Simulation summary

Q: What does HSE06 give for GaIn2ScO6 (space group R3, rhombohedral)?
A: The computed band gap is 4.2 eV.

Q: What does HSE06@PBE give for the (11-20) surface of GaAlN2 (space group P3m1) (7.9 Å film)?
A: The computed band gap is 3.4 eV.

Task: estimate the vdW-DF-C09 result for the (110) surface of rock-salt TaC (space group Fm-3m) (6.3 Å film).
Answer: computed band gap 0.0 eV

Q: What does HSE06@PBE give for ZB InP (110) (10.5 Å thin film)?
A: The computed band gap is 1.6 eV.
Experiment gives bulk InP (F-43m) a band gap of 1.41 eV.